DFT results

rVV10 run on Bi3SbS2Se4 in Pm finished: bulk modulus = 37 GPa
PBEsol run on Pd5Zr3 in P4/mmm, (110) facet, t_film = 12.2 Å finished: surface energy = 1.6 J/m2
WC run on Sc2LuMg3N3O3 in C2/m finished: mean electron mass = 0.20 m_e
r²SCAN run on perovskite CuRbF3 in I4/mcm finished: lattice constant a = 5.936 Å, lattice constant c = 7.910 Å, density = 4.910 g/cm³, mean distance to the nearest neighbour = 2.104 Å, shortest distance between two atoms = 1.884 Å; vs measured: a = 6.023, c = 7.912 Å